* calcium lead telluride Ca$_{4}$PbTe$_{5}$ [I4/m, tetragonal]: HSE06 calculated minimum direct band gap 2.38 eV
* As1 Hf1 La1 O6 [C2/c, monoclinic]: r2SCAN+rVV10 calculated minimum direct band gap 4.84 eV
* rubidium yttrium niobium oxide Rb$_{3}$YNb$_{2}$O$_{8}$ [P$\bar{3}$m1, trigonal]: HSE06 calculated minimum direct band gap 6.02 eV
* BeSiP2 [I-42d]: HSE06 calculated minimum direct band gap 1.87 eV
* BiCd2Cl7 [P21]: HSE06+D3 calculated minimum direct band gap 4.55 eV, density ρ 3.84 g/cc, energy above the convex hull of competing phases 58 meV atom⁻¹
* scandium zirconium oxide Sc$_{2}$ZrO$_{5}$ [P2$_{1}$/c, monoclinic]: r2SCAN calculated minimum direct band gap 5.12 eV
* Zn3In4Te9 [C2]: HSE06 calculated minimum direct band gap 1.64 eV
* copper nickel oxide CuNiO$_{2}$ [I4$_{1}$/amd, tetragonal]: r2SCAN+U calculated minimum direct band gap 1.97 eV
* Tb2CuO4 [Cmce]: r2SCAN+U (remark: 4f levels left out) calculated minimum direct band gap 1.71 eV
* B2 O4 Zn1 [R$\bar{3}$, rhombohedral]: HSE06 calculated minimum direct band gap 7.14 eV, density ρ 4.26 g/cc, energy above the convex hull of competing phases 98 meV atom⁻¹; vs lab value: B2 O4 Zn1 (phase not stated): density = 4.2 g/cm³ (single crystal)
* SrFeO2 [Cmcm]: HSE06 calculated minimum direct band gap 3.34 eV
* yttrium oxide Y$_{3}$O$_{4}$ [P2$_{1}$/c, monoclinic]: r2SCAN calculated minimum direct band gap 0.33 eV
* Hf2 N2 O1 [Cmc2$_{1}$, orthorhombic]: HSE06 calculated minimum direct band gap 4.56 eV, density ρ 6.62 g/cc, energy above the convex hull of competing phases 232 meV atom⁻¹
* copper nickel oxide Cu$_{3}$NiO$_{4}$ [P$\bar{1}$, triclinic]: r2SCAN+U calculated minimum direct band gap 0.55 eV
* BeNi3O4 [R3m]: HSE06 calculated minimum direct band gap 3.39 eV, density ρ 5.87 g/cc, energy above the convex hull of competing phases 141 meV atom⁻¹
* sodium rhodium niobium oxide NaRh$_{2}$NbO$_{6}$ [P2$_{1}$/m, monoclinic]: r2SCAN+rVV10 calculated minimum direct band gap 1.00 eV